Calculated properties

## 2H-WSe2 (P63/mmc), Br on Se's site
r2SCAN+rVV10 with HSE06 band edges results
transition level above valence band (+1/0): 1.20 eV
transition level below conduction band (+1/0): 0.30 eV

## tetragonal HfSiO4 (hafnium silicate) (I41/amd), P-on-Si substitution adjacent to a B-on-Si substitution
r²SCAN results
transition level above valence band (+2/+1): -0.34 eV
transition level above valence band (+1/0): 0.26 eV
transition level above valence band (0/-2): 5.12 eV